Simulation summary

Q: What does r2SCAN give for the Ni-Ir-Cu-Sn compound NiIrCuSn in F-43m, cubic?
A: The minimum Ir–Cu interatomic distance is 2.64 angstrom, the minimum Ni–Cu interatomic distance is 2.64 angstrom and the minimum Ni–Sn interatomic distance is 2.64 angstrom.

Q: What does r2SCAN give for BaIrIn5 in P4/mmm?
A: The Ba 5d PDOS at EF (states/eV/Ba atom) is 0.39, the Ir 5d PDOS at EF (states/eV/Ir atom) is 0.32, the In 5s PDOS at EF (states/eV/In atom) is 0.039 and the In 5p PDOS at EF (states/eV/In atom) is 0.24.

Q: What does r2SCAN give for Ca2Rh3IrSi4 (calcium rhodium iridium silicide) in P-4m2, tetragonal?
A: The reflectance at 450 nm is 46 %, the reflectance at 550 nm is 57 %, the reflectance at 633 nm is 60 % and the reflectance at 650 nm is 60 %.

Task: estimate the HSE06 result for Rb2KFeOF5 in I4mm, tetragonal.
Answer: calculated minimum direct energy gap 3.74 eV